Computed values

With DFT-r2SCAN, we obtain for the (010) facet of Ga₃AlN₃P [Cm, no. 8] (6.7 Å thick) an E_surf of 0.92 J m⁻².